Calculated properties

We ran r²SCAN on the (11-20) surface of Sr2RhZn (R3m) (6.5 Å film) and found that its specific surface energy is 0.7 J/m².
We ran HSE06 on substitutional In on the Cd site (site 3 of 3) in monoclinic MgCd5Te6 (P2, No. 3) (1/10 substitution) and found that its computed largest gap near EF is 1.280 eV and its computed energy separation between the highest filled and lowest empty states is 0.000 eV.
We ran vdW-DF on BaLaNO (R3m) (remark: doubtful: it includes the strain energy of another functional's geometry) and found that its E_f is -2.2 eV atom⁻¹.
When the (110) surface of tetragonal IrNi5Zn4 (P4/mmm, No. 123) (t_film = 3.7 Å) is calculated with PET-OMat-S (machine-learned potential), the specific surface energy is 1.7 J/m².